Simulation summary

* Al2As2Ga5P5 (Cm), Vac_Ga^0 (site 5 of 5), 28-atom cell, from the pure elements: SCAN+rVV10 (remark: doubtful: it includes the strain energy of another functional's geometry) defect formation energy 4.7 eV
* N2ScY (R3m): r2SCAN+D3(BJ) computed widest band gap in the vicinity of the Fermi level 0.346 eV, computed energy of the lowest unoccupied state relative to the highest occupied state 0.346 eV
* TaMo2MnRu2 (I4/mmm): optB86b-vdW (remark: doubtful: it includes the strain energy of another functional's geometry) E_f 0.0 eV/atom
* Hf4S8Te2Zr (C2/m): r2SCAN+D3(BJ) cell volume per atom 25 Å³ per atom
* Zr6AlO (R-3), (11-20) surface, 12.5 Å film: GGA-PBEsol surface energy σ 2.1 J/m^2
* HfTaSe (P4/nmm), neutral Se interstitial, 24-atom cell, from the pure elements: rVV10 defect formation energy 2.9 eV
* HfZrNbN3 (P-6m2), neutral Zr vacancy, 48-atom cell, from the pure elements: HSE06 (remark: doubtful: it includes the strain energy of another functional's geometry) defect formation energy 3.6 eV
* GaS2Se4Y3 (P1): HSE06 mass density 4.773 g cm⁻³, mean distance to the closest neighbouring atom 2.551 Å, unit-cell parameter a 6.644 Å, length of lattice vector b 8.726 Å, length of lattice vector c 8.809 Å, ⟨dNN⟩ for S 2.505 Å
* AlMnTe4 (P2/m), isolated sheet, 1 layer: HSE06 (remark: doubtful: this k-mesh is coarse for a metal) vacuum work function 5.3 eV
* Co3Mg4RhSi2 (Amm2): GGA-PBEsol cell volume per atom 14 Å³ per atom
* AlLi2Pt (F-43m): r²SCAN electronic density of states near the Fermi level (within about 0.2 eV) 0.324 states/eV per atom, average Fermi velocity 9.090 10⁵ m/s
* AlCu5Ti6 (P4mm), Vac_Cu^0 (site 1 of 5), 48-atom cell, from the pure elements: PET-MAD-S 1.6 (machine-learned potential) defect formation energy 1.1 eV
* Hf2N (dihafnium nitride) (Pnnm), (010) face, 13.6 Å film: optB88-vdW vacuum work function 3.6 eV
* V7Rh (I4/mmm), (100) surface, 8.4 Å film: r2SCAN+SOC (remark: doubtful: it includes the strain energy of another functional's geometry) surface energy σ 2.8 J/m^2
* AuMgSr2 (110) surface (P4/mmm), 8.1 Å film: LDA (remark: doubtful) electronic density of states near the Fermi level (within about 0.2 eV) 0.868 states/eV per atom
* α-cristobalite germanium(IV) oxide (001) surface (P4_12_12), 10.8 Å film: GGA-PBEsol surface energy σ 1.5 J/m^2
* Ti3AlC2 (P63/mmc), Ge substituting for C, 1 in 16: r2SCAN+SOC electronic density of states near the Fermi level (within about 0.4 eV) 0.312 states/eV per atom
* AlO3V (100) surface (P2_1/m), 14.7 Å film: HSE06 (remark: not the ground state) conduction band minimum below the vacuum level 3.5 eV
* Ca2V2O7 (C2/m), (110) surface, 11.2 Å film: r²SCAN surface energy σ 0.6 J/m^2
* MoNb2Ti (Fm-3m), Sn_Nb, 1 in 32: HISS electronic density of states near the Fermi level (within about 0.4 eV) 1.075 states/eV per atom
* TaW2S3Se3 (Cm): r2SCAN+D3(BJ) unit-cell parameter a 17.13 Å, length of lattice vector b 3.293 Å, length of lattice vector c 6.501 Å, mass density 8.350 g cm⁻³, mean distance to the closest neighbouring atom 2.452 Å, lattice parameter β (conventional cell) 107.1 °
* Rh3Co4 (R-3m): r²SCAN cell volume per atom 12 Å³ per atom
* Ag2CuNTe4 (P-42_1m): r2SCAN+SOC E_f 0.3 eV/atom
* ZrTiN (Pmmn): r²SCAN unit-cell parameter a 3.187 Å, length of lattice vector b 4.109 Å, length of lattice vector c 6.623 Å, mass density 5.863 g cm⁻³, mean distance to the closest neighbouring atom 2.124 Å, minimum interatomic distance 2.059 Å
* D019 Co3W (P6_3/mmc): HSE12 (remark: doubtful: the cells may be in different spin or electronic states, so their differences needn't come from the stated change) electronic density of states near the Fermi level (within about 0.4 eV) 0.429 states/eV per atom, spin polarization around the Fermi energy 6.78 %, largest on-site spin moment 1.563 Bohr magnetons
* H2INa3, (100)-cut slab, about 9 Å thick (on the ordered crystal's own axes), with Ag for the outermost Na: HISS computed minimum direct band gap 3.934 eV
* zinc-blende beryllium polonide (110) surface, 6.2 Å film: GGA-PBEsol conduction band minimum below the vacuum level 4.2 eV
* BInP2 (P3m1), Cd_In (site 1 of 2), 1 in 8: r²SCAN substitution energy E_sub 0.0 eV
* CdGa2GeO6 (001) surface (C2/c), 10.5 Å film: r²SCAN surface energy σ 1.1 J/m^2
* Co2B (dicobalt boride) (I4/mcm), Pd_Co, 1 in 16: GGA-PBEsol unit-cell parameter a 4.939 Å, length of lattice vector c 4.230 Å, average distance from the dopant site to its 15 nearest neighbors 2.503 Å, volume change per atom 2.620 %
* Hf2PdGe2 (P4/mbm), Al substituting for Ge, 1 in 12: BEEF-vdW (remark: doubtful: it includes the strain energy of another functional's geometry) substitution energy E_sub 0.1 eV
* Ba2P (Fd-3m), (001) surface, 13.1 Å film: PET-OMAD-S (machine-learned potential) surface energy σ 0.2 J/m^2